Within rev-vdW-DF2, the band of the antisymmetric N-C stretch of CH3 bonded to N (mixed with the rock of CH3 bonded to N; the lower in wavenumber of 2 such; one mode per cell) at the reacting site after the step O-H* + SiMe2(NMe2)2 → O-SiMe(NMe2)2* + CH4 on (101) surface of α-cristobalite SiO₂ with 4.9 Q³ silanols/nm² (1.6 nm² per periodic cell) (remark: such values missed their lab check in r2SCAN+rVV10; the product may have lower forms) is found to have a harmonic wavenumber of 1127 cm-1.